* alpha-quartz SiO2 (space group P3221), As on Si's site, charge 0, spin 1/2, about C2 symmetry: HSE06 (remark: this charge is never the stable one) total net spin on arsenic atoms 0.40 electrons, total net spin on oxygen atoms 0.59 electrons, total net spin on silicon atoms 0.01 electrons
* hexagonal GaN, As incorporated on the Ga sublattice (AsGa), charge state +1, total spin 1/2, approximate point group C3v: r2SCAN on HSE06 geometries (remark: this charge is never the stable one) total net spin on arsenic atoms 0.19 electrons, total net spin on gallium atoms 0.05 electrons, total net spin on nitrogen atoms 0.76 electrons
* baddeleyite (ZrO2), As incorporated on the O sublattice (AsO), q = +2, S = 1/2, 3-fold coordinated O site with a mean Zr–O distance of 2.09 Å, approximate C1 symmetry: DD-PBE0 on HSE06 geometries (remark: this charge is never the stable one) total net spin on arsenic atoms 0.51 electrons, total net spin on oxygen atoms 0.32 electrons, total net spin on zirconium atoms 0.17 electrons
* zinc-blende GaAs (space group F-43m), vacancy of Ga next to interstitial H, charge -1, spin 1/2, about Cs symmetry: r2SCAN on HSE06 geometries (remark: probably depends on the cell's size) total net spin on arsenic atoms 0.85 electrons, total net spin on gallium atoms 0.14 electrons, total net spin on hydrogen atoms 0.01 electrons
* diamond cubic Si (space group No. 227), As–Zn defect pair (AsSi–ZnSi), 0 charge state, S = 1/2, symmetry close to Cs: PBEsol on HSE06 geometries total net spin on arsenic atoms 0.01 electrons, total net spin on silicon atoms 0.91 electrons, total net spin on zinc atoms 0.09 electrons
* wurtzite ZnO (space group No. 186), As incorporated on the Zn sublattice (AsZn), charge state +2, total spin 1/2, approximate point group C3v: HSE06 (remark: this charge is never the stable one) total net spin on arsenic atoms 0.22 electrons, total net spin on oxygen atoms 0.70 electrons, total net spin on zinc atoms 0.08 electrons
* 4H-SiC (space group P63mc), As on Si's site next to interstitial C, 4H polytype, charge 0, spin 1/2, on the hexagonal site of Si, about Cs symmetry: DD-PBE0 on HSE06 geometries total net spin on arsenic atoms 0.02 electrons, total net spin on carbon atoms 0.82 electrons, total net spin on silicon atoms 0.17 electrons